Calculated properties

transition-state theory on r2SCAN+rVV10 predicts that the reaction [C4H9S]* + Ru(chd)(CO)3 → [C4H9S]Ru(chd)(CO)2* + CO (Ru(chd)(CO)3 = tricarbonyl(1,3-cyclohexadiene)ruthenium) at a full inhibitor layer of butanethiol (bound by BuSH → C4H9S* + ½ H2; 5.7 per nm²), less one molecule per cell, on bare Ru(0001) (1.57 nm² cell, gas at 10 Pa) (remark: not checked against measurements; from a constrained structure, not a true saddle; the top may be a constrained point on the way into the layer; with estimated vibrations) has a log10 of the pre-exponential factor for the reaction from the adsorbed state in s⁻¹ at 250 °C of 12.1 and a log10 of the surface reaction rate constant relative to the adsorbed state, k in s⁻¹, T = 250 °C of -20.5.